| compound | symmetry | theory | result |
|---|---|---|---|
| Sc2ZrRu5Si2 | P4/mbm | r2SCAN | mean interband ε2 from 800 to 2500 nm 19 |
| CaMn3Sn4O12 | Im-3 | r2SCAN+U | nearest neighbours (Sn–O) 2.06 Å; nearest neighbours (Mn–O) 2.12 Å; nearest neighbours (Ca–O) 2.75 Å |